PBEsol + Boltzmann transport gives the CsCl-type NiAl(110) surface with a 0.5 ML homoepitaxial adlayer of randomly occupied lattice sites (2 structures sampled and averaged, surface repeat unit of 93 Å²) (remark: the same calculation in r2SCAN missed its lab check on pure metals) a degree of diffuse electron scattering, 1 - p (0 when purely specular) of 0.731, a direction-averaged (ρ − ρ_bulk)·d per surface of a thick film of 10.06 μΩ cm nm, a Δρ·d per surface, thick-film limit, I ∥ [001] of 7.69 μΩ cm nm and a Δρ·d per surface, thick-film limit, I ∥ [1-10] of 12.45 μΩ cm nm.